First-principles data

We ran HSE06 on the point defect Pt$_{\mathrm{Ga}}$ in monoclinic InGaZnO$_{4}$ in No. 10 (Ga and Zn ordered in rows, charge +2, spin 1/2, about C1 symmetry, nucleus: In with 6 O at 2.13 to 2.25 Å, 3.68 Å from the atom with the most spin) (remark: the sign means little, as η is near 1) and found that its C$_{Q}$(¹¹⁵In) is 158 MHz and its asymmetry parameter of the electric-field-gradient (EFG) tensor is 0.97. We ran HSE06 on the point defect Mn$_{\mathrm{In}}$ in bixbyite In$_{2}$O$_{3}$ in No. 206 (charge +1, spin 3/2, on the In site with 6 O at a mean 2.18 Å, about S6 symmetry, nucleus: In with 6 O at 2.12 to 2.28 Å, 3.31 Å from the atom with the most spin, mean of 6 alike) and found that its C$_{Q}$(¹¹⁵In) is 154 MHz, its asymmetry parameter of the electric-field-gradient (EFG) tensor is 0.88, its site spin magnetisation (Voronoi-cell integration) is 0.006 electrons, its s-orbital spin population in the atom's PAW sphere is 0.004 electrons and its p-projected spin magnetization within the atom's PAW sphere is 0.003 electrons.